DFT results

Within r2SCAN, Nb2Au3 (I4/mmm) is found to have a V/N of 17.4 Å³/atom.
BaGaAl (P4/nmm) was studied in r2SCAN, where its V/N equals 27.9 Å³/atom.
Within r2SCAN, SrPd2Zn (R-3m) is found to have a V/N of 19.2 Å³/atom.
Within r2SCAN, Y12Fe6Ge (Im-3) is found to have a V/N of 24.6 Å³/atom.